O-precovered Ru(0001) (0.25 ML, hcp sites, 2×2), surface Ru atom (bonded to 2 O and 9 Ru, and to Ti of the adsorbate; 1.3 Å below the adsorbate-free surface's top heavy atom) beside reacted TiCl4 (split into Cl3Ti (on O and Ru) and Cl (on Ru)), adsorbate coverage of 0.99 per nm² | PBEsol ΔSCF on r²SCAN+rVV10 geometries (remark: its lab check passed, but had no case like this; other products may be lower) | Ru 3d5/2 core-level binding energy relative to EF (calibrated against one experimental peak): 279.96 eV | ruthenium 3d5/2 core-electron binding energy shift (ΔCEBE) from the same level in the substrate: -0.03 eV